DFT results

We ran rev-vdW-DF2 on adsorbed 1,5-cyclooctadiene on Rh(100) (cod: 1,5-cyclooctadiene) and found that its d(C_ads–Rh_surf), shortest is 2.12 angstrom and its r_max(C–C), adsorbate-internal bonds is 1.54 angstrom.